[r2SCAN+rVV10] germanium (100) surface in the 2×1 reconstruction with one bromine atom at each end of every dimer, etch step (*Ge)2(*GeBr)GeBr + H(g) → (*Ge)(*GeBr)GeHBr + *Ge• (H• breaking the Ge-Ge back bond), 1.28 nm² cell (remark: its k-points omit Γ, so the gap may be too wide): highest occupied level of the slab (before the step, relative to vacuum) = -6.04 eV, lowest unoccupied level of the slab (before the step, relative to vacuum) = -4.78 eV
[r2SCAN+rVV10] α-cristobalite SiO2(101) slab terminated by 4.9 single Si–OH groups per nm² of surface, etch step (*O)3SiF + HF(g) → (*O)2SiF2 + *OH (HF breaking the Si-O back bond; biaxially strained by +2%), 1.70 nm² cell: highest occupied level of the slab (before the step, relative to vacuum) = -8.14 eV, lowest unoccupied level of the slab (before the step, relative to vacuum) = -1.54 eV, change in the cell's outward dipole (at the transition state, from the surface before the step) = -0.05 e Å
[r2SCAN+rVV10] H/Si0.5Ge0.5(100)-(2×1) at a coverage of one H on each dimer atom, etch step F2(g) → F (on the site's neighbour Si) + F (on the site's own Si), with the surface's Si-Si (the named bond) parted (the first reaction of F2 near the Si-Si back bond of (*GeH)(*Si)2SiH), near the site: one Si that starts bonded to Si at 2.35, Si at 2.36, Si at 2.40 and Ge at 2.41 Å, 1.22 nm² cell (remark: its k-points omit Γ, so the gap may be too wide; one random arrangement of the alloy): highest occupied level of the slab (before the step, relative to vacuum) = -5.06 eV, lowest unoccupied level of the slab (before the step, relative to vacuum) = -3.38 eV
[r2SCAN+rVV10] hydrogen-terminated 4H-SiC(0001) with one Si-H bond per top-layer Si atom, etch step (*C)3Si• + Cl2(g) → (*C)3SiCl + Cl(g) (the dangling bond taking Cl from Cl2), 0.98 nm² cell (remark: on the hexagonally stacked one of this polytype's two terraces): highest occupied level of the slab (before the step, relative to vacuum) = -5.37 eV, lowest unoccupied level of the slab (before the step, relative to vacuum) = -3.63 eV, highest occupied level of the slab (after the step, with any gaseous product gone, relative to vacuum) = -6.28 eV, lowest unoccupied level of the slab (after the step, with any gaseous product gone, relative to vacuum) = -3.46 eV
[r2SCAN+rVV10] hydroxylated α-Al2O3(0001), with 15.3 bridging OH per nm², reaction O-AlMe(OiPr)* + N2O → O-Al(OMe)(OiPr)* + N2 (oxidant's insertion; following O-H* + AlMe2(OiPr) → O-AlMe(OiPr)* + CH4; the grafted Al is bonded to one O and one OH of the surface), 1.37 nm² cell: highest occupied level of the slab (after the step, with any gaseous product gone, relative to vacuum) = -5.82 eV, lowest unoccupied level of the slab (after the step, with any gaseous product gone, relative to vacuum) = -0.97 eV, change in the cell's outward dipole (after the step, with any gaseous product gone, from the surface before the step) = -0.11 e Å
[r2SCAN+rVV10] AlN(10-10) slab whose top Al atoms each carry one NH2 and whose top N atoms each carry one H, reaction N-H* + N-Ti(NH2)3* → (N)2Ti(NH2)2* + NH3 (condensation; following N-H* + TiCl4 → N-TiCl3* + HCl and then N-TiCl3* + NH3 → N-TiCl2(NH2)* + HCl and then N-TiCl2(NH2)* + NH3 → N-TiCl(NH2)2* + HCl and then N-TiCl(NH2)2* + NH3 → N-Ti(NH2)3* + HCl; the grafted Ti is bonded to one NH and one NH2 of the surface), 0.93 nm² cell: highest occupied level of the slab (before the step, relative to vacuum) = -5.32 eV, lowest unoccupied level of the slab (before the step, relative to vacuum) = -1.61 eV, change in the cell's outward dipole (at the transition state, from the surface before the step) = 0.12 e Å
[r2SCAN+rVV10] OH/NH-terminated β-Si3N4(0001) (6.0 and 6.0 nm⁻², respectively), reaction O-H* + InMe3 → O-InMe2* + CH4 (first ligand exchange), 1.50 nm² cell (remark: one edge is a state of the slab's back): highest occupied level of the slab (before the step, relative to vacuum) = -6.62 eV, lowest unoccupied level of the slab (before the step, relative to vacuum) = -1.99 eV, highest occupied level of the slab (after the step, with any gaseous product gone, relative to vacuum) = -5.75 eV
[r2SCAN+rVV10] bare amorphous InGaZnO4, reaction SiCl4 → SiCl3* + Cl* (dissociative adsorption), 1.16 nm² cell (remark: one patch of a glass that a learned potential made): highest occupied level of the slab (before the step, relative to vacuum) = -7.24 eV, lowest unoccupied level of the slab (before the step, relative to vacuum) = -5.32 eV, change in the cell's outward dipole (with the products adsorbed, from the surface before the step) = 0.01 e Å